When BaZnP₂O₇ (space group P-1) (at 600 K) is calculated with r²SCAN, the cubic forces at classical thermal displacements percent of harmonic is 19, the four phonon percent of heat carrying phonons scattering is 27 and the tunnelling percent of conductivity is 40.
We ran r²SCAN on LiSrAlF₆ (LiSAF) (at 300 K) and found that its cubic forces at classical thermal displacements percent of harmonic is 17, its four phonon percent of heat carrying phonons scattering is 12 and its tunnelling percent of conductivity is 21.